Computed values

| Crystal | Space group | System | Functional | Remark | Result | experiment |
|---|---|---|---|---|---|---|
| MgAgAs-type hafnium nickel tin | - | uniaxial strain ∥ [111]: -3% | PET-MAD-S 1.6 (machine-learned potential) | without LO-TO splitting | top optical phonon 251 cm-1 | - |
| FeCoSi4 | R-3m, #166 | uniaxial strain ∥ [1-100]: -1.2% | DFT-PBEsol | - | density of states within about 0.2 eV of the Fermi level 0.589 states/eV per atom; energy relative to the unstrained cell 0.741 meV/atom; uniaxial stress, positive in tension -1.572 GPa | - |
| scandium aluminate | R-3c, #167 | under 2.5 GPa pressure | HSEsol | - | calculated band gap 5.78 eV | - |
| Mn2Fe3Ni7 | Fmmm, #69 | +1% biaxial (001) strain at constant perpendicular cell length | DFT (r2SCAN) | - | density of states within about 0.4 eV of the Fermi level 0.646 states/eV per atom; spin polarisation near the Fermi level -53.15 %; largest spin moment on one atom 3.430 μB | - |
| KCaCl3 | Pm-3m | - | DFT-PBE | - | energy of formation -2.23 eV/atom | KCaCl3 (orthorhombic, Pnma): formation enthalpy = -1244.3 kJ/mol (298 K) |
| RuFeTe4 | P2/m, #10 | uniaxial strain ∥ [010]: -1% | DFT (LDA) | - | calculated band gap 0.00 eV | - |
| RuGa2 | Fddd, #70 | at the lattice parameters of RuAl2 | DFT (r2SCAN) | - | mean distance to the nearest neighbour 2.574 Å; mean distance from the Ga site to its 10 nearest neighbours 2.646 Å | - |
| Li2CdSnSi2 | R3m, #160 | - | MACE-MPA-0 (machine-learned potential) | - | volume 20.4 Å³/atom | - |
| AuGaBr4 | - | sheet | DFT-PBE | - | ionization energy 5.49 eV | - |
| CaF2-type cobalt disilicide | - | - | RPBE | - | density of states at the Fermi level 0.357 states/eV per atom; mean Fermi velocity 7.321 10⁵ m/s | - |
| Au3Cu5Sb8 | P-3m1, #164 | - | DFT-PBEsol | - | energy of formation -0.03 eV/atom | - |
| Ba2Ti2N3F3 | Cm | +2.4% biaxial strain in the (010) plane, other dimensions held | DFT-PBE | - | mean distance to the nearest neighbour 2.114 Å; shortest distance from F to its first shell of neighbours 2.091 Å; longest distance from F to its first shell of neighbours 2.144 Å | - |